First-principles data

Crystal	Case	Theory	Remark	Solute energy at the fracture surface, left in place after cleavage, relative to substitutional solution in bulk Au (negative = segregates) [eV]
Pb at the Σ9 (221)[1-10] symmetric tilt grain boundary in fcc Au	one solute atom per 0.77 nm²	r2SCAN	not checked against measurements	-1.23